{"compound": "GeSi3C3Sn", "space_group": "Cm", "method": "SevenNet-0 (machine-learned potential)", "shear modulus (Hill average) [GPa]": 60.63, "Young's modulus (Hill average) [GPa]": 160.3, "Poisson's ratio (Hill average)": 0.322, "Vickers hardness (empirical estimate) [GPa]": 9.155, "longitudinal speed of sound in a polycrystal [km/s]": 7.013, "transverse speed of sound in a polycrystal [km/s]": 3.592}
{"compound": "tetragonal CuSr₂", "space_group": "I4/mcm, no. 140", "method": "PET-MAD-S 1.6 (machine-learned potential)", "shear modulus (Hill average) [GPa]": 9.57, "Young's modulus (Hill average) [GPa]": 25.19, "elastic constant C11 [GPa]": 43.13, "elastic constant C12 [GPa]": 19.25, "elastic constant C13 [GPa]": 11.16, "elastic constant C33 [GPa]": 37.51}
{"compound": "CaRu3SnGe", "space_group": "P-6m2", "method": "hybrid DFT (HSE06)", "remark": "doubtful", "shear modulus (Hill average) [GPa]": 66.71, "Young's modulus (Hill average) [GPa]": 171.7, "elastic constant C11 [GPa]": 182.9, "elastic constant C12 [GPa]": 71.41, "elastic constant C13 [GPa]": 118.0, "elastic constant C33 [GPa]": 300.6}
{"compound": "trigonal CdBe₅Te₆", "space_group": "P31m, no. 157", "method": "PET-OMAD-S (machine-learned potential)", "shear modulus (Hill average) [GPa]": 30.15, "Young's modulus (Hill average) [GPa]": 76.34, "elastic constant C11 [GPa]": 96.80, "elastic constant C12 [GPa]": 37.67, "elastic constant C13 [GPa]": 26.34, "elastic constant C33 [GPa]": 115.4}
{"compound": "Mg4AuCu", "space_group": "I422", "method": "PET-MAD-S 1.6 (machine-learned potential)", "shear modulus (Hill average) [GPa]": 21.87, "Young's modulus (Hill average) [GPa]": 58.38, "elastic constant C11 [GPa]": 73.66, "elastic constant C12 [GPa]": 60.52, "elastic constant C13 [GPa]": 38.02, "elastic constant C33 [GPa]": 109.9}
{"compound": "orthorhombic Co₃Ni", "space_group": "Pmmm, no. 47", "method": "EAM (force field)", "shear modulus (Hill average) [GPa]": 67.13, "Young's modulus (Hill average) [GPa]": 178.9, "Poisson's ratio (Hill average)": 0.332, "longitudinal speed of sound in a polycrystal [km/s]": 5.510, "transverse speed of sound in a polycrystal [km/s]": 2.760, "elastic Debye temperature [K]": 413.3}
{"compound": "AuIrSe2", "space_group": "R-3m", "method": "PET-OMat-S (machine-learned potential)", "shear modulus (Hill average) [GPa]": 28.39, "Young's modulus (Hill average) [GPa]": 77.25, "elastic constant C11 [GPa]": 126.6, "elastic constant C12 [GPa]": 51.55, "elastic constant C13 [GPa]": 70.64, "elastic constant C33 [GPa]": 237.4}
{"compound": "rhombohedral InNa₂SbBr₆", "space_group": "R3, no. 146", "method": "MACE-MPA-0 (machine-learned potential)", "shear modulus (Hill average) [GPa]": 4.96, "Young's modulus (Hill average) [GPa]": 13.44, "elastic constant C11 [GPa]": 21.68, "elastic constant C12 [GPa]": 12.81, "elastic constant C13 [GPa]": 12.43, "elastic constant C33 [GPa]": 20.36}
{"compound": "double perovskite Sr2AlTaO6", "space_group": "Fm-3m", "system": "at 2.5 GPa", "method": "DFT-PBEsol", "shear modulus (Hill average) [GPa]": 119.7, "Young's modulus (Hill average) [GPa]": 298.0, "elastic constant C11 [GPa]": 344.0, "elastic constant C12 [GPa]": 119.9, "elastic constant C44 [GPa]": 125.1}
{"compound": "rhombohedral PdTaS₂", "space_group": "R3̄m, no. 166", "method": "PET-OMat-S (machine-learned potential)", "shear modulus (Hill average) [GPa]": 35.66, "Young's modulus (Hill average) [GPa]": 95.47, "elastic constant C11 [GPa]": 129.7, "elastic constant C12 [GPa]": 44.40, "elastic constant C13 [GPa]": 76.24, "elastic constant C33 [GPa]": 340.8}
{"compound": "orthorhombic Zn₃Co₆Si₂Ge", "space_group": "Cmmm, no. 65", "method": "MACE-MPA-0 (machine-learned potential)", "shear modulus (Hill average) [GPa]": 74.37, "Young's modulus (Hill average) [GPa]": 196.6, "highest zone-centre vibration of the computed cell [cm⁻¹]": 349.5, "energy of mixing from Co2ZnSi and Co2ZnGe in the P4/mmm structure [meV/atom]": 6.959, "Poisson's ratio (Hill average)": 0.322, "longitudinal speed of sound in a polycrystal [km/s]": 5.874}
{"compound": "hexagonal PtTiSi", "space_group": "P6₃mc, no. 186", "method": "PET-MAD-S 1.6 (machine-learned potential)", "shear modulus (Hill average) [GPa]": 76.50, "Young's modulus (Hill average) [GPa]": 199.7, "energy relative to the F-43m structure [meV/atom]": 40.89, "Poisson's ratio (Hill average)": 0.305, "longitudinal speed of sound in a polycrystal [km/s]": 5.280, "transverse speed of sound in a polycrystal [km/s]": 2.797}
{"compound": "monoclinic YLaO₄", "space_group": "Cm, no. 8", "method": "PET-OMat-S+D3(BJ) (machine-learned potential)", "shear modulus (Hill average) [GPa]": 52.95, "Young's modulus (Hill average) [GPa]": 140.5, "Poisson's ratio (Hill average)": 0.327, "longitudinal speed of sound in a polycrystal [km/s]": 5.983, "transverse speed of sound in a polycrystal [km/s]": 3.036, "elastic Debye temperature [K]": 419.8}
{"compound": "tetragonal SnAg₂MgSe₄", "space_group": "I4̄2m, no. 121", "method": "PET-OMAD-S (machine-learned potential)", "shear modulus (Hill average) [GPa]": 14.31, "Young's modulus (Hill average) [GPa]": 39.16, "elastic constant C11 [GPa]": 59.40, "elastic constant C12 [GPa]": 44.66, "elastic constant C13 [GPa]": 43.79, "elastic constant C33 [GPa]": 64.03}
{"compound": "orthorhombic HfSi₂C₃", "space_group": "Pmm2, no. 25", "method": "DFT-PBEsol", "shear modulus (Hill average) [GPa]": 68.50, "Young's modulus (Hill average) [GPa]": 183.4, "Poisson's ratio (Hill average)": 0.338, "longitudinal speed of sound in a polycrystal [km/s]": 6.710, "transverse speed of sound in a polycrystal [km/s]": 3.317}
{"compound": "tetragonal Ru₃Nb₂Y", "space_group": "P4/mmm, no. 123", "method": "PET-OMat-S (machine-learned potential)", "shear modulus (Hill average) [GPa]": 56.85, "Young's modulus (Hill average) [GPa]": 151.2, "elastic constant C11 [GPa]": 279.8, "elastic constant C12 [GPa]": 97.38, "elastic constant C13 [GPa]": 112.0, "elastic constant C33 [GPa]": 165.6}